When Hg₂Zn₂S₃Se in P3m1, no. 156 is calculated with Stillinger-Weber (force field) (remark: without LO-TO splitting), the top optical phonon is 447 cm⁻¹.